First-principles data

Compound & Space group & Case & Theory & Result \\
\hline
TlI & - & freestanding sheet, +0.5% in-plane biaxial strain & r2SCAN & harmonic mean of the directional hole effective masses 0.370 m₀ \\
CdGa$_{2}$SnO$_{6}$ & P$\bar{6}$m2, no. 187 & under 9 GPa pressure & r2SCAN & volume 11.9 Å3/atom \\